Computed values

crystal; space group; system; method; remark; result
Si2N2O in the amorphous state; -; one Ar atom, diffusion-path bottleneck for a single cell, surrounding ring of 6 Si, 5 N and 1 O, nearest atom of the undisturbed glass 1.56 Å from the centre, closest gas–glass pair Ar–O at 2.23 Å, evaluated at the transition state; r2SCAN+rVV10; a learned potential made the glass; "Bader atomic charge Q(Ar) -0.08 e; maximum host-atom displacement 0.73 Å; E_strain (glass) 2.29 eV"
low-density a-SiO2; -; one Ar atom, at the transition state in the bottleneck of one simulation cell, within a ring of 9 Si and 9 O, centered 2.78 Å from the nearest atom of the unperturbed glass, shortest contact Ar···O 2.93 Å; r2SCAN+rVV10; the glass is a bond-switching model; "Bader atomic charge Q(Ar) 0.00 e; maximum host-atom displacement 0.15 Å; E_strain (glass) 0.05 eV"
non-crystalline SiC hydrogenated to 42 at.% H (cell formula Si40C44H60); -; one Ar atom, in the transition state at the diffusion bottleneck of one model cell, within a ring of 12 silicon and 12 carbon atoms, centred 1.4 Å from the nearest atom of the undistorted glass, with a closest contact of 2.23 Å between Ar and H; r2SCAN+rVV10; the glass is a bond-switching model; "Bader atomic charge Q(Ar) -0.04 e; maximum host-atom displacement 1.01 Å; E_strain (glass) 1.14 eV"
a-C:H with a hydrogen content of 36 at.% (simulation cell C96H54); -; one Ar atom, most stable site in a single supercell, center 2.8 Å from the nearest unperturbed host atom, shortest guest–host distance d(Ar–H) = 2.80 Å, static; r2SCAN+rVV10; the glass is a bond-switching model; "Bader atomic charge Q(Ar) -0.01 e; maximum host-atom displacement 0.07 Å; E_strain (glass) 0.00 eV"
amorphous sp² network of BN; -; one Ar atom, most stable site in a single supercell, center 3.05 Å from the nearest unperturbed host atom, shortest guest–host distance d(Ar–B) = 3.09 Å, static; r2SCAN+rVV10; the glass is a bond-switching model; "Bader atomic charge Q(Ar) -0.02 e; maximum host-atom displacement 0.05 Å; E_strain (glass) 0.01 eV"
phosphosilicate glass with one P to eight Si (modelled as Si32P4O74); -; one Ar atom, at one cell's lowest site, centred 3.02 Å from the nearest atom of the undisturbed glass, closest contact Ar to O 3.16 Å, at rest; r2SCAN+rVV10; the glass is a bond-switching model; "Bader atomic charge Q(Ar) 0.00 e; maximum host-atom displacement 0.32 Å; E_strain (glass) 0.01 eV"
a-SiCN:H (39 at.% H, Si36N22C28H54); -; one Ar atom, at the top of the barrier in one periodic cell's bottleneck, closest contact 2.62 Å between Ar of the gas and H of the glass, opening centred 1.81 Å from the nearest atom of the undisturbed structure; r2SCAN+rVV10; the glass is a bond-switching model; "Bader atomic charge Q(Ar) -0.02 e; maximum host-atom displacement 1.19 Å; E_strain (glass) 0.22 eV"
ZrO2 in the amorphous state; -; one Ar atom, most stable site in a single supercell, center 2.31 Å from the nearest unperturbed host atom, shortest guest–host distance d(Ar–O) = 2.50 Å, static; r2SCAN+rVV10; "a learned potential made the glass; bonds of the glass change"; "Bader atomic charge Q(Ar) -0.03 e; maximum host-atom displacement 0.31 Å; E_strain (glass) 0.35 eV"
amorphous Si4O5N2; -; one Ar atom, at one cell's lowest site, centred 3.21 Å from the nearest atom of the undisturbed glass, closest contact Ar to O 3.22 Å, at rest; r2SCAN+rVV10; a learned potential made the glass; "Bader atomic charge Q(Ar) 0.00 e; maximum host-atom displacement 0.02 Å; E_strain (glass) 0.00 eV"
HfSiO4 in the amorphous state; -; one Ar atom, diffusion-path bottleneck for a single cell, surrounding ring of 3 Hf, 4 Si and 7 O, nearest atom of the undisturbed glass 1.53 Å from the centre, closest gas–glass pair Ar–O at 2.58 Å, evaluated at the transition state; r2SCAN+rVV10; a learned potential made the glass; "Bader atomic charge Q(Ar) 0.00 e; maximum host-atom displacement 1.10 Å; E_strain (glass) 1.48 eV"
RuAl; Pm-3m; Ar migration by the interstitial mechanism, at the highest saddle for diffusion in three dimensions, Ar next to 2 Al and 4 Ru; r2SCAN; -; "partial charge on argon from Bader analysis -0.54 e; Ar Bader volume 12.7 Å^3"
amorphous SiOCN network in which 11% of the atoms are hydrogen (simulation cell Si40O40N18C10H14); -; one Ar atom, most stable site in a single supercell, center 2.72 Å from the nearest unperturbed host atom, shortest guest–host distance d(Ar–H) = 2.73 Å, static; r2SCAN+rVV10; the glass is a bond-switching model; "Bader atomic charge Q(Ar) -0.01 e; maximum host-atom displacement 0.97 Å; E_strain (glass) -0.01 eV"
amorphous SiN:H network in which H makes up 20% of the atoms (Si44N62H26 cell); -; one Ar atom, in the transition state at the diffusion bottleneck of one model cell, within a ring of 8 silicon and 8 nitrogen atoms, centred 1.36 Å from the nearest atom of the undistorted glass, with a closest contact of 2.22 Å between Ar and H; r2SCAN+rVV10; the glass is a bond-switching model; "Bader atomic charge Q(Ar) -0.05 e; maximum host-atom displacement 1.02 Å; E_strain (glass) 0.87 eV"